Simulation summary

Compound; Space group; System; Method; Remark; Result; experiment
Nb₂Fe₃Ir; P6₃/mmc; -; DFT (r2SCAN); -; V/N 14.3 Å³ per atom; -
Ag₂HgSnTe₂S₂; C2; -; hybrid DFT (HSE06); -; calculated smallest valence-to-conduction band separation at the same k-point 0.58 eV; -
La₂Pt₄Al₃; Cmce; -; DFT (r2SCAN); -; V/N 19.1 Å³ per atom; -
alpha-MnMoO4; C2/m; -; Meep, on r2SCAN+U with the gap of HSE06; -; "wire-grid polarisation extinction ratio for 365 nm light 0.2 dB; WGP transmittance at 365 nm 96 %"; -
CaRhAs₂(101) surface; Pnma; -; r2SCAN+rVV10; perhaps lowered by a distortion; surface energy σ 0.98 J/m²; -
LiGdS₂; R3̄m; -; hybrid DFT (HSE06); -; calculated smallest valence-to-conduction band separation at the same k-point 2.83 eV; -
Ni₃(O₂)₄; R3̄; -; Meep, on r2SCAN; -; "wire-grid polarisation extinction ratio for 193 nm light 9.3 dB; WGP transmittance at 193 nm 36 %"; -
Ba₃La₄O₉; R3; -; TASK; -; calculated energy band gap 4.93 eV; -
Ti₂IrGa₃; P6₃/mmc; -; DFT (r2SCAN); -; compression modulus 160 GPa; -
spinel Sn₃N₄; Fd3̄m; -; Boltzmann equation in r2SCAN; -; "proportion of κL due to wave-like phonon tunnelling at 300 K (Boltzmann equation, r2SCAN) 1.61 %; lattice thermal conductivity anisotropy ratio κ_max/κ_min at 300 K (BTE, r2SCAN) 1.00; smallest principal value of the lattice thermal conductivity tensor at 300 K from the Boltzmann transport equation with r²SCAN 43.28 W/(m K); mean phonon Γ/ω at 300 K (r2SCAN BTE) 0.69 %; average κL (r2SCAN, 300 K) 43.28 W/(m K)"; -
orthorhombic LaTaO₄; -; -; DFT (r2SCAN); -; enthalpy of formation -3.53 eV/atom; -
Ba₂IrGe; R3m; -; the Boltzmann equation for a metal (on r2SCAN's electron-phonon coupling, with PBEsol's spin-orbit correction); -; "electron MFP at 300 K (r²SCAN, incl. SOC correction if any) 3.1 nm; phonon contribution to the electrical resistivity at 300 K at the r2SCAN level, with any spin-orbit coupling (SOC) correction included 91.61 micro-ohm cm; r2SCAN resistivity of a square wire of width 8 nm at 300 K, including any spin-orbit correction 76.1 micro-ohm cm; Drude relaxation time at 300 K 7.6 fs; resistivity anisotropy ρ_max/ρ_min (r2SCAN, with any spin-orbit correction) 18.98; lowest principal value of ρe-ph at 300 K from r2SCAN with any correction for spin-orbit interaction 62.68 micro-ohm cm"; -
Tm6MnGe2S14; P3; -; Boltzmann equation in r2SCAN; -; "proportion of κL due to wave-like phonon tunnelling at 300 K (Boltzmann equation, r2SCAN) 11.76 %; mean fractional phonon linewidth ⟨Γ/ω⟩ at T = 300 K from r²SCAN 2.2 %"; -
GdRuGa3; Pm-3m; -; r2SCAN+rVV10; the magnetic order is undecided; magnetic moment 0.47 μB/atom; -
ZnInAlTe₄; P2/m; -; r2SCAN+rVV10; -; "crystal density 5.45 g/cm3; E_compound − E_competing phases 50 meV/atom; cohesive energy 3.05 eV/atom"; -
Y₃ZnS₂; Immm; -; DFT (r2SCAN); -; "crystal density 4.90 g/cm3; E_compound − E_competing phases 30 meV/atom; cohesive energy 4.91 eV/atom; density of states at the Fermi level 0.43 per eV per atom"; -
Li₂HfO₃; Cmmm; -; HSE06, on the structure from r2SCAN; -; electronic contribution to the relative permittivity at the HSE06 level 3.38; -
Sr₂CeO₄; Pbam; -; DFT (r2SCAN); -; magnetic moment 0.00 μB/atom; -
Y₃Te₂; R3̄m; -; DFT (r2SCAN); -; "signed spin polarisation of the current (majority +, minority −) 0.00 %; smallest unscreened plasma frequency for any polarisation direction 1.77 eV; largest principal plasma frequency 1.98 eV; ρλ product 40.0 10⁻¹⁶ Ω m²; ρ × λ (best axis) 36.1 10⁻¹⁶ Ω m²; resistivity–mean free path product along the least favorable axis 50.9 10⁻¹⁶ Ω m²"; -
B6As; R-3m; -; r2SCAN+rVV10 with independent particles and HSE06's gap, at long wavelengths; -; "long-wavelength birefringence in the independent-particle approximation 0.076; n(0) (IPA) 2.69"; -
TiZn₄; Imma; -; Meep, on r2SCAN; -; "wire-grid polarisation extinction ratio for 193 nm light 11.2 dB; WGP transmittance at 193 nm 31 %"; -
Y3InS6; R3; -; strained cells' levels (r2SCAN, without spin-orbit coupling); -; electron deformation potential 0.5 eV; -
C15 ZrZn2; Fd-3m; -; Meep, on r2SCAN; -; "dense-line contrast of the mask 90.6 %; mask-induced best-focus difference between two pitches 10.9 nm"; -
YInTe₂; R3̄m; -; DFT (r2SCAN); -; V/N 34.1 Å³ per atom; -
CuHg2AlS4; I-4; -; DFT (r2SCAN); -; "crystal density 5.90 g/cm3; E_compound − E_competing phases 16 meV/atom; cohesive energy 3.12 eV/atom"; -
Fe₈In₂Si; C2/m; -; r2SCAN+DMFT at 600 K with a fixed double counting, paramagnetic, with an assumed rate for phonons; -; dc resistivity ρ at T = 600 K (DMFT) 142 micro-ohm cm; -
Ti3WC4; R-3m; -; Ziman's formula (on r2SCAN's electron-phonon coupling, with PBEsol's spin-orbit correction); -; (1/ρ)(dρ/dT) of the phonon-limited resistivity at 300 K in r2SCAN with any SOC correction 0.412 % per K; -
PbTi₂O₆; Pbcn; gap: HSE06, wavelength: 589, thickness: 500; r2SCAN with independent particles and HSE06's gap, at long wavelengths; -; "n(0) (IPA) 2.391; long-wavelength birefringence in the independent-particle approximation 0.109"; -
GeO; P2₁2₁2₁; -; HSE06, of the electrons alone, at long wavelengths; -; "optical birefringence 0.258; real part of the refractive index 2.399"; GeO (amorphous): refractive index = 1.78
Pb₃O₄; Pbam; -; AMSET (on r2SCAN's bands); -; "electron mobility in the photodiode 29.4 cm²/(V s); hole mobility in the photodiode 32.4 cm²/(V s)"; -
ordered Mg₀.₈Cd₀.₂Se; P3m1; temperature: 300; hybrid DFT (HSE06); -; lattice thermal cond. κ_latt ∥ c (T = 300 K, HSE06, Boltzmann eq.) 4.54 W/(m K); -
Ir₂ZrSi(001) surface; Pnma; -; DFT (r2SCAN); -; WF 4.35 eV; -